{"formula": "InSb (indium monoantimonide)", "sg": "P63/mmc", "case": "pressurized to 1 GPa", "lab value": "InSb (zincblende, F-43m) at ambient pressure: band gap = 0.17 eV (300 K)", "xc": "hybrid DFT (HSE06)", "calculated Eg [eV]": 0.00}
{"formula": "ScPd6Ge2", "sg": "P-62m", "xc": "r2SCAN+rVV10", "density of states within about 0.2 eV of the Fermi energy [states/eV per atom]": 0.275}